Formula  Case  Method  eQV_zz/h (⁶⁷Zn) [MHz]  Asymmetry parameter η  Atomic spin population (Voronoi partitioning) [electrons]  s contribution to the site's PAW-sphere spin magnetisation [electrons]  Atomic d spin population ρd (PAW sphere) [electrons]
ZnO (zinc oxide)  lead substitutional on zinc, charge +1, spin 1/2, about C3v symmetry, nucleus: Zn with 4 O at 1.95 to 2.01 Å, 3.31 Å from the atom with the most spin, mean of 3 alike  HSE06  12.6  0.68  0.001  -0.001  0.001